DFT results

Crystal	Case	Theory	Remark	log10 rate constant (s⁻¹) at 100 °C for M–H → M′–H transfer over the lowest barrier, q = +1	log10 rate constant (s⁻¹) at 250 °C for M–H → M′–H transfer over the lowest barrier, q = +1	log10 rate constant (s⁻¹) at 400 °C for M–H → M′–H transfer over the lowest barrier, q = +1
H-occupied O vacancy in amorphous In-Zn oxide with In:Zn = 1:5	mean over sites	HSE06 (relaxed in HSE06) + transition-state theory with r2SCAN prefactors	a learned potential made the glass; not checked against measurements	-3.5	1.3	4.0